Simulation summary

Within PBE+D3(BJ), a sheet of MoTiPdS6 (Cm) (2-layer) is found to have a cleavage energy of 0.6 J/m^2.
A sheet of bismuth telluride iodide (P3m1) (3-layer) was studied in revPBE+D3(BJ), where its cleavage energy equals 0.5 J/m^2.
Within rev-vdW-DF2, a sheet of ReMoS4 (C2/m) (thickness 1 layer) is found to have a cleavage energy of 0.4 J/m^2.
A sheet of lead(II) bromide (Pnma) (thickness 1 layer) was studied in rev-vdW-DF2, where its cleavage energy equals 0.2 J/m^2.